Computed values

crystal & space group & case & method & remark & formation energy [eV/atom] & measured \\
\hline
CuAuSn & I4/mmm & - & r2SCAN+SOC & doubtful: it includes the strain energy of another functional's geometry & -0.07 & - \\
Hf₃Zr₃FeSe₂ & P6̄2m & superlattice with 1/1 periodicity & rVV10 & - & -0.61 & - \\
VIr₃ & Pm3̄m & - & DFT-LDA & doubtful: it includes the strain energy of another functional's geometry & -0.49 & - \\
rock-salt NbC & - & - & DFT-LDA & - & -0.66 & formation enthalpy -140.7 kJ/mol (298 K) \\